Calculations on the Vac_Si-Hᵢ associate in alpha-quartz silicon dioxide (space group No. 154) (M_tot = 2 μ_B at q = +1, M_tot = 1 μ_B at q = 0) with HISS (remark: this method missed its lab check) yield a (+/0) level relative to the valence band maximum of 2.97 eV and a (+/0) level's depth below the conduction band minimum of 6.00 eV. Calculations on the I_P defect in zinc-blende gallium(III) phosphide (space group No. 216) with r2SCAN with HSE06 band edges (remark: a charge may not be stable) yield a (2+/+) level relative to the valence band maximum of 1.68 eV, a (2+/+) level's depth below the conduction band minimum of 0.58 eV, a (+/0) level relative to the valence band maximum of 1.75 eV and a (+/0) level's depth below the conduction band minimum of 0.51 eV. Calculations on a Bi-for-Al substitution in Al3InP4 (space group P-43m, #215) (ordered alloy) with G0W0@r2SCAN + r2SCAN relaxation energies (remark: spin-orbit coupling matters here, and is left out; the host's gap may be too narrow; not converged with the cell's size; not checked against measurements) yield a (2+/+) level relative to the valence band maximum of 0.66 eV and a (+/0) level relative to the valence band maximum of 1.22 eV. Calculations on an additional nickel atom in the amorphous GeSe matrix (mean over the most stable site of each cell) with r2SCAN (remark: not checked against measurements; a learned potential made the glass; charge or spin leaves the guest in some cells) yield a (2+/+) level relative to the valence band maximum of 0.16 eV and a (+/0) level relative to the valence band maximum of 0.34 eV. Calculations on the N_O-Y_Hf associate in hafnium dioxide (HfO₂) (space group No. 29) (most stable configuration of each charge state) with HSE06 (remark: not checked against measurements) yield a (+/0) level relative to the valence band maximum of 1.98 eV, a pressure derivative of the (+1/0) level position above the valence-band maximum of -8 meV/GPa and a pressure coefficient of the (+1/0) transition level relative to the conduction band, as depth below the CBM of 16 meV/GPa. With DD-RSH-CAM, we obtain for the B_Se defect in Zn₄SeS₃ (space group No. 215) (ordered alloy) (remark: an unsure finite-size correction) a (5+/3+) level relative to the valence band maximum of 0.47 eV and a (5+/3+) level's depth below the conduction band minimum of 3.24 eV. Calculations on As adatom on free-standing monolayer 2H-WS₂ with HSE06 (remark: a charge is only barely stable; such values missed their lab check) yield a (0/-) level relative to the valence band maximum of 2.36 eV, a (0/-) level's depth below the conduction band minimum of 0.00 eV and a (0/-1) transition level referenced to vacuum of -3.75 eV. Calculations on the Vac_Ga-Fᵢ associate in hexagonal gallium(III) nitride (M_tot = 0 μ_B at q = -2, M_tot = 1 μ_B at q = -3) with HSE06 (remark: one charge is never the lowest (negative U)) yield a (2-/3-) level relative to the valence band maximum of 2.98 eV and a (2-/3-) level's depth below the conduction band minimum of 0.23 eV. Calculations on the Sc_Al-Vac_Al associate in wurtzite aluminum nitride (space group No. 186) (overall spin moment 2 μB when the defect charge is +1, 3 μB when it is 0, metastable arrangement when it is 0) with HSE06 (remark: the spin is unsure; may be a broken-symmetry spin state; the pair isn't bound at some charges) yield a (+/0) level relative to the valence band maximum of 0.95 eV and a (+/0) level's depth below the conduction band minimum of 4.65 eV. With HISS, we obtain for the Sn_Ga-Vac_Zn associate in IGZO (InGaZnO₄) (space group No. 10) (cation-ordered cell, M = 1 μB at charge +2, M = 0 μB at charge +1) (remark: one charge is never the lowest (negative U); this method missed its lab check) a (2+/+) level relative to the valence band maximum of 1.58 eV and a (2+/+) level's depth below the conduction band minimum of 2.47 eV. Calculations on interstitial Ag in zinc-blende CdS (space group F-43m) with HSE06 + a hydrogenic model with r2SCAN's band mass (remark: a lower state may be missing; less sure for a partly filled d or f shell; this method missed its lab check) yield a (+/0) level relative to the valence band maximum of 2.08 eV and a (+/0) level's depth below the conduction band minimum of 0.03 eV. Experiment gives InP (F-43m) a defect level above the valence band of 0.73 eV (for Rh, single acceptor, substitutional on cation site, hole trap, approximate, deep level transient spectroscopy). With r2SCAN, we obtain for the Rh_In defect in cubic indium(III) phosphide (space group No. 216) (M_tot = 2 μ_B at q = 0, M_tot = 3 μ_B at q = -1) (remark: the spin is unsure; this method missed its lab check) a (0/-) level relative to the valence band maximum of 0.69 eV and a (0/-) level's depth below the conduction band minimum of 0.34 eV. Calculations on the Zn_Si-Niᵢ associate in diamond cubic silicon (space group No. 227) (most stable configuration of each charge state) with HSE06 (remark: the spin is unsure) yield a (0/-) level relative to the valence band maximum of 0.64 eV, a pressure derivative of the (0/-1) level position above the valence-band maximum of 16 meV/GPa and a pressure coefficient of the (0/-1) transition level relative to the conduction band, as depth below the CBM of -34 meV/GPa. With HSEsol, we obtain for the Ag_Zn-Vac_Zn associate in zinc-blende ZnS (most stable configuration of each charge state) (remark: not checked against measurements) a (-/2-) level relative to the valence band maximum of 1.49 eV, a pressure derivative of the (-1/-2) level position above the valence-band maximum of -27 meV/GPa and a pressure coefficient of the (-1/-2) transition level relative to the conduction band, as depth below the CBM of 85 meV/GPa. With HSE06, we obtain for the S_C-Ti_Si associate in 4H-silicon carbide (most stable configuration of each charge state) (remark: not checked against measurements) a (+/0) level relative to the valence band maximum of 2.72 eV, a pressure derivative of the (+1/0) level position above the valence-band maximum of 5 meV/GPa and a pressure coefficient of the (+1/0) transition level relative to the conduction band, as depth below the CBM of -3 meV/GPa. With HISS, we obtain for Tc on Si's site in beta-Si3N4 (space group P63/m) (net spin 3 μB at charge -4 and 2 μB at charge -5) (remark: one charge is never the lowest (negative U); an unsure charge correction; this method missed its lab check) a (4-/5-) level relative to the valence band maximum of 5.23 eV and a (4-/5-) level's depth below the conduction band minimum of 1.40 eV.